Calculated properties

[DFT-PBEsol] monoclinic InAl5GaP4Sb3 [Cm]: formation energy = -0.27 eV atom⁻¹
[DFT-PBEsol] monoclinic ZnMoO4 [P21/c]: formation energy = -1.82 eV atom⁻¹ [lab value: ZnMoO4 (P-1): formation enthalpy = -1139.7 kJ/mol]
[DFT (LDA)] MgZn3S2Se2 [Pm]: formation energy = -0.89 eV atom⁻¹
[AM05] rhombohedral In2Al3As2Sb3 [R3m]: formation energy = -0.13 eV atom⁻¹
[vdW-DF2] cubic Y4As3N [Pm-3m]: formation energy = -1.34 eV atom⁻¹
[r2SCAN+D3(BJ)] orthorhombic LuTiNO2 [I212121]: formation energy = -2.96 eV atom⁻¹
[DFT-HSE06] tetragonal HgS [P42/mnm]: formation energy = -0.19 eV atom⁻¹ [lab value: HgS (P3121): formation enthalpy = -58.2 kJ/mol (298 K, red form)]
[DFT-PBEsol] Ag2SnSSe2 [Cmc21]: formation energy = -0.20 eV atom⁻¹
[r2SCAN+D3(BJ)-ATM] tetragonal Zr3ScV4Ge4 [I4mm]: formation energy = -0.75 eV atom⁻¹
[MACE-MPA-0 (machine-learned potential)] double perovskite Ba2LuSbO6: formation energy = -2.87 eV atom⁻¹
[PET-OMAD-S (machine-learned potential)] rhombohedral AlInAsSb [R3m]: formation energy = -0.18 eV atom⁻¹
[r2SCAN+D3(BJ)] Cs4TeSeS4 [Cm] (remark: doubtful: it includes the strain energy of another functional's geometry): formation energy = -1.07 eV atom⁻¹
[SCAN+rVV10] AgBO2 [I-42d]: formation energy = -1.64 eV atom⁻¹
[r2SCAN+rVV10] tetragonal CaTa2O6 [P4/mmm]: formation energy = -3.27 eV atom⁻¹
[DFT-r2SCAN] LaAlTa2O8 [P2/m]: formation energy = -3.20 eV atom⁻¹
[vdW-DF] D03 Mg3La: formation energy = -0.13 eV atom⁻¹ [lab value: formation enthalpy = -51.7 kJ/mol (DO3)]
[DFT-PBEsol] cubic TiMo2V [F-43m]: formation energy = -0.08 eV atom⁻¹
[DFT-PBEsol] rhombohedral Zn5S3Se2 [R-3m]: formation energy = -0.49 eV atom⁻¹
[DFT-PBEsol] WTi2S5Te [P3m1] (remark: doubtful: it includes the strain energy of another functional's geometry): formation energy = -1.03 eV atom⁻¹
[DFT-PBEsol] tetragonal TlHCl [I4/mmm]: formation energy = -0.62 eV atom⁻¹
[DFT (LDA)] hexagonal ScAlB4 [P6/mmm], 1 + 1 superlattice (remark: doubtful: it includes the strain energy of another functional's geometry): formation energy = -0.50 eV atom⁻¹
[MACE-MPA-0 (machine-learned potential)] NaMg2GaO4 [I-42m]: formation energy = -2.36 eV atom⁻¹
[DFT-PBEsol] Sr2MgCdAl8 [Immm]: formation energy = -0.11 eV atom⁻¹
[DFT-r2SCAN] monoclinic Sc2TiC2 [C2/c]: formation energy = -0.77 eV atom⁻¹
[DFT-HSE06] tetragonal Sn3Ge2Si [I-4m2]: formation energy = 0.07 eV atom⁻¹
[r2SCAN+rVV10] monoclinic Pb3GeSe8 [P2/m]: formation energy = -0.14 eV atom⁻¹
[PET-OMAD-S (machine-learned potential)] SnGe12Si3 [P3m1]: formation energy = 0.03 eV atom⁻¹
[DFT-PBEsol] Ru3Zn [P-6m2]: formation energy = -0.01 eV atom⁻¹
[OFR2] rhombohedral In4Al3As2P5 [R3m] (remark: doubtful: it includes the strain energy of another functional's geometry): formation energy = -0.42 eV atom⁻¹
[DFT-PBEsol] tetragonal LuPd2Ag [P4/mmm]: formation energy = -0.73 eV atom⁻¹
[DFT-PBEsol] orthorhombic SrPdNi [Imma]: formation energy = -0.31 eV atom⁻¹
[DFT (LDA)] rhombohedral Li4CaN2 [R-3m]: formation energy = -0.64 eV atom⁻¹